At the r²SCAN level, Mo$_{4}$Ta$_{2}$TiW$_{2}$ (C2/m) shows a C11 of 379 GPa, a C12 of 145 GPa, a C13 of 205 GPa, a C22 of 438 GPa, a C23 of 157 GPa and a C33 of 366 GPa.

According to r²SCAN, Au$_{5}$PdSr$_{6}$ (Cmmm) has a C11 of 69.9 GPa, a C12 of 32.3 GPa, a C13 of 31.0 GPa, a C22 of 69.8 GPa, a C23 of 30.6 GPa and a C33 of 70.7 GPa.

According to r2SCAN+rVV10, C$_{16}$H$_{20}$N$_{8}$O$_{8}$Zn (P-1) has a C24 of 20.8 GPa, a C25 of 9.6 GPa, a C26 of 13.0 GPa, a C34 of 10.9 GPa, a C35 of 1.3 GPa and a C36 of 4.8 GPa.

At the r2SCAN+rVV10 level, ZrGeTe4 (Cmc21) shows a C44 of 18.8 GPa, a C55 of 22.2 GPa and a C66 of 15.2 GPa.

At the r2SCAN+rVV10 level, C$_{24}$H$_{23}$BrO$_{3}$ (P1) shows a C44 of 4.9 GPa, a C55 of 4.4 GPa, a C66 of 6.1 GPa, a C14 of 0.5 GPa, a C15 of -1.0 GPa and a C16 of 0.6 GPa.

According to r²SCAN, Ca3Si2As4 (C2/c) has a C46 of -3.3 GPa.

According to r2SCAN+U, BaC$_{2}$FeO$_{6}$ (P-1) has a C45 of 0.2 GPa, a C46 of -8.9 GPa and a C56 of 14.3 GPa.

At the r²SCAN level, Li$_{8}$O$_{6}$Ta (P-1) shows a C11 of 195 GPa, a C12 of 68.7 GPa, a C13 of 55.1 GPa, a C22 of 183 GPa, a C23 of 68.9 GPa and a C33 of 197 GPa.